According to r²SCAN+rVV10, CrSiS3 (space group P-31m) has a free path beyond which half of the heat is carried at 300 K by the Boltzmann equation in r2SCAN of 132.2 nm and a share of the heat-carrying phonons' scattering that is by four-phonon collisions at 300 K by the Boltzmann equation in r2SCAN of 4.2 %.
According to r2SCAN, Cs$_4$SnO$_4$ (space group Fddd) has a density of 4.99 g/cm³ and a cohesive energy of 3.55 eV/atom.
At the r2SCAN level, tetragonal ZrOS shows a shear modulus of 93 GPa and a Young's modulus of 238 GPa.
According to HSE06, Ba(N$_3$)F (space group P4/nmm) has a volume of 16.9 Å³ per atom.
At the r2SCAN level, GdAu$_3$O$_6$ (space group I4$_1$/a) shows a density of 10.17 g/cm³, an energy above competing phases of -10 meV/atom and a cohesive energy of 4.23 eV/atom.
According to r²SCAN+rVV10, the (11-20) surface of BeGaAsTe (space group R3m) has an ionization potential of 5.33 eV.
According to HSE06, ZnGeTe$_2$ (space group R3m) has a theoretical band gap of 0.79 eV.
According to HSE06, BeSiO$_3$ (space group Cc) has a theoretical least direct gap of 7.53 eV.